DFT results

HISS predicts that substitutional strontium on the calcium site (site 1 of 3) in breyite (calcium metasilicate) (substitution level 1/6) has a calculated largest eigenvalue gap in the neighborhood of the Fermi level of 7.461 eV and a calculated E_LUMO − E_HOMO of 7.461 eV.

r²SCAN gives a neutral gallium vacancy (site 2 of 3) in Zr4PtGa3 intermetallic (Pmm2) (32-atom supercell) a near-Fermi-level density of states (DOS, window half-width ≈ 0.4 eV) of 0.705 states/eV per atom.

r²SCAN gives substitutional lithium on the palladium site (site 2 of 2) in D022 VPd3 (I4/mmm) (substitution level 1/24) a cell length a of 3.839 Å, a cell length c of 7.826 Å, an average distance from the dopant site to its 12 nearest neighbors of 2.714 Å and a relative change in volume per atom of -0.125 %.

HSE predicts that a neutral molybdenum vacancy (site 2 of 5) in TaNbMo5P7 (tantalum niobium molybdenum phosphide) (P3m1) (42-atom host supercell, chemical potentials taken from the elemental phases) (remark: doubtful: it includes the strain energy of another functional's geometry) has a ΔE_f of 3.08 eV.

optB88-vdW gives substitutional cadmium on the zinc site (14-fold site) in Pd4Zn2GaSn intermetallic (P4/mmm) (substitution level 1/8) a near-Fermi-level density of states (DOS, window half-width ≈ 0.4 eV) of 0.391 states/eV per atom.

r²SCAN gives Y4AlZn5 (Amm2) an average nearest-neighbor distance around Zn (CN = 2) of 2.582 Å.

r²SCAN predicts that Lu2Au2In intermetallic (P4/mbm) has a V/N of 22.1 Å^3/atom.

HSE predicts that V substituting for Mo in MoFeGa (P-62m) (1 in 9) has a near-Fermi-level density of states (DOS, window half-width ≈ 0.4 eV) of 0.316 states/eV per atom.